Calculated properties

According to LAK, intermetallic TiVRu$_{2}$ [Fm-3m] (remark: doubtful) has a DOS near E$_{F}$ (about ±0.4 eV) of 0.822 states/eV per atom.